Computed values

P6/mmm AlB2(10-11) on R-3m KLaO2(10-14) / r²SCAN+rVV10 with HSE06 band edges (remark: this method failed a lab check: a barrier's change between two metals on one substrate) / electron barrier: 2.59 eV / hole barrier: 2.54 eV
V3Si on GaAs(001) / r²SCAN with HSE06 band edges (remark: this method failed a lab check: a barrier's change between two contacts on one III–V crystal; this method failed a lab check: a barrier's change between two nitrides or other such compounds on Si or Ge) / electron barrier: 0.672 eV / hole barrier: 0.553 eV
Fm-3m Au(111) on P-3m1 BaMg2P2(10-11), fit 4 / r²SCAN+rVV10 with HSE06 band edges (remark: this method failed a lab check: a barrier's change between two metals on one substrate) / electron barrier: 0.601 eV / hole barrier: 1.16 eV
Ag(001) in contact with polar orthorhombic hafnia-type ZrO2(210) / r²SCAN+rVV10 with HSE06 band edges / electron barrier: 2.00 eV
film of cubic LaMg(100) on antifluorite Na2O(111) / r²SCAN+rVV10 with HSE06 band edges (remark: this method failed a lab check: a barrier's change between two metals on one substrate) / electron barrier: 1.14 eV / hole barrier: 2.45 eV
film of trigonal TiSe2(0001) on orthorhombic BaPdS2(110) / r²SCAN+rVV10 with HSE06 band edges (remark: this method failed a lab check: a barrier's change between two metals on one substrate) / electron barrier: 0.614 eV / hole barrier: 0.588 eV
Fm-3m Al(100) on Immm K2PtS2(011), fit 2 / r²SCAN+rVV10 with HSE06 band edges (remark: this method failed a lab check: a barrier's change between two metals on one substrate) / electron barrier: 0.842 eV / hole barrier: 1.56 eV
TaSi2/CdS(10-10) Schottky contact / r²SCAN with HSE06 band edges (remark: this method failed a lab check: a barrier's change between two contacts on one III–V crystal; this method failed a lab check: a barrier's change between two nitrides or other such compounds on Si or Ge) / electron barrier: 0.112 eV / hole barrier: 2.05 eV
film of C15 HfMo2(100) on orthorhombic Bi2SiO5(100) / r²SCAN+rVV10 with HSE06 band edges (remark: this method failed a lab check: a barrier's change between two metals on one substrate) / electron barrier: 0.656 eV / hole barrier: 3.08 eV
film of tetragonal Nb5Ge3(101) on monoclinic LaNbO4(010) / r²SCAN+rVV10 with HSE06 band edges (remark: this method failed a lab check: a barrier's change between two metals on one substrate) / electron barrier: 0.817 eV / hole barrier: 4.44 eV
Sb/BeTe(001) Schottky contact / r²SCAN with HSE06 band edges (remark: this method failed a lab check: a barrier's change between two contacts on one III–V crystal; this method failed a lab check: a barrier's change between two nitrides or other such compounds on Si or Ge) / electron barrier: 1.96 eV / hole barrier: 0.452 eV
film of hexagonal Hf(0001) on orthorhombic AlInN2(110) [wurtzite (10-10)], lattice match 2 / r²SCAN+rVV10 with HSE06 band edges (remark: this method failed a lab check: a barrier's change between two metals on one substrate) / electron barrier: 0.284 eV / hole barrier: 2.23 eV
Pd(001) in contact with BaO(001) / r²SCAN+rVV10 with HSE06 band edges / electron barrier: 1.57 eV
PdIn/BeTe(110) Schottky contact / r²SCAN with HSE06 band edges (remark: this method failed a lab check: a barrier's change between two contacts on one III–V crystal; this method failed a lab check: a barrier's change between two nitrides or other such compounds on Si or Ge) / electron barrier: 1.94 eV / hole barrier: 0.464 eV
monolayer MoS2 contacted by NbC(100) / r²SCAN+rVV10 with HSE06 band edges (remark: this method failed a lab check: a barrier's change between two contacts, against spectra) / electron barrier: 0.199 eV / hole barrier: 1.88 eV
NiSi2/AlGaAs2(001) Schottky contact / r²SCAN with HSE06 band edges (remark: this method failed a lab check: a barrier's change between two contacts on one III–V crystal; this method failed a lab check: a barrier's change between two nitrides or other such compounds on Si or Ge) / electron barrier: 1.18 eV / hole barrier: 0.559 eV
film of fcc Au(100) on orthorhombic Zn2SnO4(001) [spinel (100)], lattice match 2 / r²SCAN+rVV10 with HSE06 band edges (remark: this method failed a lab check: a barrier's change between two metals on one substrate) / electron barrier: 0.645 eV / hole barrier: 2.17 eV
film of tetragonal NbAs(101) on rhombohedral CaSnF6(01-12) / r²SCAN+rVV10 with HSE06 band edges (remark: this method failed a lab check: a barrier's change between two metals on one substrate) / electron barrier: 0.818 eV / hole barrier: 7.15 eV
film of C15 YPt2(111) on InSe(0001) (P6_3/mmc) / r²SCAN+rVV10 with HSE06 band edges (remark: this method failed a lab check: a barrier's change between two metals on one substrate) / electron barrier: 0.706 eV / hole barrier: 0.416 eV
film of rock-salt HoAs(100) on zircon-type NbBO4(110) / r²SCAN+rVV10 with HSE06 band edges (remark: this method failed a lab check: a barrier's change between two metals on one substrate; 4f levels left out) / electron barrier: 0.452 eV / hole barrier: 3.85 eV
P6/mmm MgB2(0001) on Fm-3m ZrO2(111) / r²SCAN+rVV10 with HSE06 band edges (remark: this method failed a lab check: a barrier's change between two metals on one substrate) / electron barrier: 1.22 eV / hole barrier: 3.77 eV
R-3m Bi(01-12) on I4/mmm Li2CN2(101) / r²SCAN+rVV10 with HSE06 band edges (remark: this method failed a lab check: a barrier's change between two metals on one substrate) / electron barrier: 3.25 eV / hole barrier: 1.67 eV
Fm-3m Al(100) on P2/c GdTaO4(010) / r²SCAN+rVV10 with HSE06 band edges (remark: this method failed a lab check: a barrier's change between two metals on one substrate; 4f levels left out) / electron barrier: 0.516 eV / hole barrier: 5.09 eV
film of fcc Au(110) on β-KBiS2(10-14), lattice match 2 / r²SCAN+rVV10 with HSE06 band edges (remark: this method failed a lab check: a barrier's change between two metals on one substrate) / electron barrier: 0.133 eV / hole barrier: 1.56 eV
film of fluorite-type PtIn2(111) on monoclinic Ba2Bi2O5(10-1) / r²SCAN+rVV10 with HSE06 band edges (remark: this method failed a lab check: a barrier's change between two metals on one substrate) / electron barrier: 0.243 eV / hole barrier: 2.49 eV
Fm-3m Pd(110) on F-43m CuCl(110) / r²SCAN+rVV10 with HSE06 band edges (remark: this method failed a lab check: a barrier's change between two metals on one substrate) / electron barrier: 1.46 eV / hole barrier: 0.902 eV
P4/mbm Mo3B2(100) on Pnma Mg2SiO4(100) / r²SCAN+rVV10 with HSE06 band edges (remark: this method failed a lab check: a barrier's change between two metals on one substrate) / electron barrier: 2.03 eV / hole barrier: 4.75 eV
monolayer ZrS3 on Bi(0001) / r²SCAN+rVV10 with HSE06 band edges (remark: this method failed a lab check: a barrier's change between two contacts, against spectra) / electron barrier: 0.111 eV / hole barrier: 1.91 eV
film of cubic Ir(110) on sulvanite-type Cu3VSe4(110) / r²SCAN+rVV10 with HSE06 band edges (remark: this method failed a lab check: a barrier's change between two metals on one substrate) / electron barrier: 0.896 eV / hole barrier: 0.800 eV
film of hexagonal V2AlC(0001) on cubic CdS(111)A / r²SCAN+rVV10 with HSE06 band edges (remark: this method failed a lab check: a barrier's change between two metals on one substrate) / electron barrier: 0.285 eV / hole barrier: 1.82 eV
Au(001) on MgWO4(010) (wolframite structure) / r²SCAN+rVV10 with HSE06 band edges / electron barrier: 1.49 eV
La/InGaP2(110) Schottky contact / r²SCAN with HSE06 band edges (remark: this method failed a lab check: a barrier's change between two contacts on one III–V crystal; this method failed a lab check: a barrier's change between two nitrides or other such compounds on Si or Ge) / electron barrier: 0.779 eV / hole barrier: 0.955 eV